First-principles data

C20H22Cl2N2O6PdS2 (P-1)
functional: r²SCAN+rVV10
theoretical bandgap: 1.39 eV

monoclinic Zn2Pd8Mn (C2/m)
functional: DFT-r2SCAN
theoretical bandgap: 0.00 eV

monoclinic PuLiCsO3 (P21/m)
functional: r²SCAN+U
theoretical bandgap: 1.42 eV

triclinic V2HgO2F8 (P-1)
functional: DFT-HSE06
theoretical bandgap: 4.88 eV

triclinic C32H20Cu2Mo4N4O17 (P-1)
functional: DFT-HSE06
theoretical bandgap: 3.32 eV

orthorhombic NpLi2O4 (Pnma)
functional: DFT-HSE06
theoretical bandgap: 3.69 eV

Na2Mn2SnS6 (C2/m)
functional: DFT-HSE06
theoretical bandgap: 1.82 eV

orthorhombic ZrAg2CaF8 (Pmmm)
functional: DFT-HSE06
theoretical bandgap: 4.53 eV